Simulation summary

## In2Ga2SSe3 (P3m1), uniaxial [11-20] strain of -2%
PBE+D3(BJ) results
calculated min. direct gap: 0.565 eV